First-principles data

According to r2SCAN+D3(BJ), C16H6S6 (#15) (at 3 GPa) has a hole mass (harmonic mean over directions) of 0.950 m_e.